With r²SCAN, we obtain for FeRuP [Pnma] a volume of 13 Å³ per atom.